Simulation summary

Calculations on Mg8Pd2Pt in Immm with r²SCAN yield an enthalpy of formation of -0.49 eV atom⁻¹. Calculations on MnRh2Zr3 in Cmmm, orthorhombic with r²SCAN yield an enthalpy of formation of -0.55 eV atom⁻¹. Calculations on CuInO8W2 in C2/c, monoclinic with r²SCAN yield an enthalpy of formation of -2.00 eV atom⁻¹. Calculations on Se3TaV in C2/m, monoclinic with r2SCAN+rVV10 yield an enthalpy of formation of -0.87 eV atom⁻¹. Calculations on ZrIr in P21/m with r²SCAN yield an enthalpy of formation of -0.94 eV atom⁻¹. With r²SCAN, we obtain for CoPd6Cu in Fm-3m an enthalpy of formation of -0.02 eV atom⁻¹. Calculations on Li2BeBr4 in I-42m with r2SCAN+rVV10 yield an enthalpy of formation of -1.45 eV atom⁻¹. Calculations on Nb2O7U in Cmcm, orthorhombic with r2SCAN+U yield an enthalpy of formation of -3.21 eV atom⁻¹. Calculations on BaFrS4Ta in P2_1/m, monoclinic with r2SCAN+rVV10 yield an enthalpy of formation of -1.72 eV atom⁻¹. With r²SCAN, we obtain for Ag2Au3Pd3 in Immm, orthorhombic an enthalpy of formation of -0.12 eV atom⁻¹. Calculations on I6InMnRb2 in P-1, triclinic with r2SCAN+U+rVV10 yield an enthalpy of formation of -1.07 eV atom⁻¹. With r2SCAN+rVV10, we obtain for AuCsTe3Th in Cmcm, orthorhombic an enthalpy of formation of -1.19 eV atom⁻¹. With r2SCAN+rVV10, we obtain for F2OSi in Pbcm, orthorhombic an enthalpy of formation of -3.28 eV atom⁻¹. With r²SCAN, we obtain for PSiV6 in Pm-3, cubic an enthalpy of formation of -0.62 eV atom⁻¹. Calculations on FeSn3Y in Amm2, orthorhombic with r²SCAN yield an enthalpy of formation of -0.21 eV atom⁻¹. Calculations on La2MnO6Rh in C2/m, monoclinic with r2SCAN+U yield an enthalpy of formation of -2.72 eV atom⁻¹. Calculations on MgRhZn4 in F-43m, cubic with r²SCAN yield an enthalpy of formation of -0.28 eV atom⁻¹. Calculations on Heusler Au2InTm with r²SCAN yield an enthalpy of formation of -0.78 eV atom⁻¹. Calculations on NbSe3Ta in Ama2, orthorhombic with r2SCAN+rVV10 yield an enthalpy of formation of -0.88 eV atom⁻¹. Calculations on Ag2IBr in I-42d with r2SCAN+rVV10 yield an enthalpy of formation of -0.30 eV atom⁻¹. Calculations on Sc4TeSe in P21/m with r²SCAN yield an enthalpy of formation of -0.97 eV atom⁻¹. Calculations on C3N3Cl3 in C2/c with r2SCAN+rVV10 yield an enthalpy of formation of -0.05 eV atom⁻¹. Calculations on Ba6Ga2Sb in Immm with r²SCAN yield an enthalpy of formation of -0.54 eV atom⁻¹. Calculations on NpO12Rb2W3 in R-3m, rhombohedral with r2SCAN+U yield an enthalpy of formation of -2.47 eV atom⁻¹.